First-principles data

* GdNiRh (space group Imma): r²SCAN magnetic moment 2.33 μB/atom
* NbNiAs (space group Pnma, orthorhombic): r²SCAN crystallographic density Dx 8.87 g/cm^3, energy relative to competing phases -17 meV per atom, cohesive energy Ec 5.24 eV atom⁻¹, N(EF) 0.15 per eV per atom
* Pt2Bi3Sb (100) surface (space group P2_1, monoclinic): r²SCAN workfunction 4.26 eV
* Ho4Zr3O12 (01-2) surface (space group P-1, triclinic): r2SCAN+rVV10 (remark: 4f levels left out) electron affinity (semilocal DFT) 2.03 eV, IE (semilocal DFT) 6.73 eV
* Y16C28O (space group P1, triclinic), non-spin-polarized: r²SCAN crystallographic density Dx 4.59 g/cm^3, cohesive energy Ec 6.79 eV atom⁻¹, N(EF) 0.134 per eV per atom
* Zr48IrSi15 (space group P1, triclinic): r²SCAN bulk modulus K 118 GPa
* Fe2CoSn3 (001) surface (space group Cmmm, orthorhombic): r²SCAN specific surface energy 0.88 J/m^2
* Zr6O (space group P-31m, trigonal): r²SCAN rigidity modulus 55 GPa, tensile modulus 142 GPa
* Li4Mn3Ti5O16 (space group P2_1, monoclinic): r2SCAN+U largest atomic magnetic moment 4.00 Bohr magnetons, μ_0M_s 0.00 T, energy change from FM to the most stable non-FM ordering -3 meV per magnetic atom
* WCr11Si24 (space group F222, orthorhombic): r2SCANh crystallographic density Dx 5.68 g/cm^3, energy relative to competing phases 45 meV per atom
* La6IrO12 (0001) surface (space group R-3, rhombohedral): r²SCAN ionisation energy 5.05 eV
* GaGe2Bi (space group I-42d, tetragonal): r2SCAN+rVV10 magnetic moment 0.00 μB/atom
* Cu2SiTeSe2 (space group Imm2, orthorhombic): r²SCAN magnetic moment 0.00 μB/atom
* LaNb2Ge2 (space group I4/mmm, tetragonal): r²SCAN bulk modulus K 118 GPa
* HoY3 (10-10) surface (space group P6_3/mmc, hexagonal): r²SCAN specific surface energy 1.09 J/m^2
* MnIrO4 (space group I4_1md, tetragonal): r²SCAN first-step weight loss due to O2 release 10.3 %
* Ag3Sn2Si3P6 (space group I-43m, cubic): r2SCAN+rVV10 formation energy from the elements -0.17 eV atom⁻¹
* Ti4Ni2P3 (space group Amm2): r²SCAN bulk modulus K 187 GPa
* SrSe3 (space group P-42_1m, tetragonal): r²SCAN V/N 26.3 Å3/atom
* La3V2N6 (103) surface (space group I4/mmm, tetragonal), slab: large: RPBE RPBE ΔE_ads(*O) -2.163 eV
* CoRh2Pb3 (space group Pmma, orthorhombic): r²SCAN crystallographic density Dx 11.99 g/cm^3, energy relative to competing phases 146 meV per atom, cohesive energy Ec 3.98 eV atom⁻¹, N(EF) 0.40 per eV per atom
* Rb2VO3 (space group Cmce, orthorhombic): r2SCAN+U V/N 19.5 Å3/atom
* BiIn17Mo3O36 (space group P1, triclinic): HSE formation energy from the elements -1.62 eV atom⁻¹
* PdIn26N27 (space group F-43m, cubic): HSE V/N 15.4 Å3/atom